According to r2SCAN+rVV10, the band of the O-H stretch of weakly hydrogen-bonded OH bonded to Si (one mode per cell) at the reacting site before the step O-H* + O-MoCl4* → (O)2MoCl3* + HCl (earlier: MoCl5 binds at O-H and loses Cl as HCl) on a-SiO₂ surface at a coverage of 4.1 OH/nm² (1.5 nm² cell) (remark: such values missed their lab check in r2SCAN+rVV10; one small patch, and a learned potential made the glass; rough for a hydrogen-bonded group) has an anharmonic wavenumber estimated from a Morse potential of 3547 1/cm.